compound; symmetry; case; theory; remark; result
antiferrodistortive strontium titanium trioxide(100) surface; -; film thickness 8.2 Å; DFT (r2SCAN); -; γ_surf 1.24 J/m2
beta-tritin tetranitride(0001) surface; -; film thickness 6.9 Å; DFT-PBE; -; "average distance from each atom to its closest neighbor 2.016 angstrom; geometric slab thickness excluding atomic radii 5.976 angstrom; separation of the closest pair of atoms 1.978 angstrom"
monoclinic Ga4Te2SeS; Cm, #8; -; r2SCAN+D3(BJ)-ATM; -; formation energy -0.56 eV per atom
1T-hafnium(IV) sulfide; P-3m1, #164; ultrathin sheet, 4-layer-thick film; hybrid DFT (HSE06); -; IP 6.85 eV
monoclinic Ag2AlGaSe2Te2; C2, #5; -; PET-OMat-S+D3(BJ) (machine-learned potential); -; volume per atom 27.2 A^3/atom
wurtzite gallium(III) antimonide(10-10) surface; -; film thickness 3.7 Å; PBEsol+D3(BJ); doubtful: it includes the strain energy of another functional's geometry; γ_surf 0.66 J/m2
monoclinic Mg5Cd; C2/m, #12; -; DFT-PBE; -; volume per atom 22.3 A^3/atom
SnGeC2; -; sheet; DFT-PBE; -; IP 4.70 eV
cubic CdNi2O4; Fd-3m, #227; -; SevenNet-0 (machine-learned potential); -; volume per atom 11.6 A^3/atom
ZrTiN2O; Cc; (010) surface, 5.4 Å film; DFT-PBEsol; -; IP 5.86 eV
monoclinic In2AlGaO6; Cm, #8; -; DFT-PBEsol; -; electron effective mass 0.22 m_e
rhombohedral ScAgS2(11-20) surface; R3m, #160; film thickness 3.7 Å; DFT-PBEsol; -; IP 5.86 eV
zircon-type lutetium vanadate(110) surface; I41/amd, #141; film thickness 5.0 Å; r2SCAN+rVV10; -; γ_surf 1.10 J/m2
rhombohedral MgScAlO4(11-20) surface; R3m, #160; film thickness 8.1 Å; DFT-PBE; doubtful: it includes the strain energy of another functional's geometry; γ_surf 1.21 J/m2
monoclinic Te11Se(001) surface; C2, #5; film thickness 17.7 Å; revPBE; -; E_vac − E_F 3.81 eV
monoclinic W2Mo5(001) surface; C2/m, #12; film thickness 10.3 Å; DFT-PBEsol; -; average DOS within approximately ±0.2 eV of the Fermi level 0.868 states/eV per atom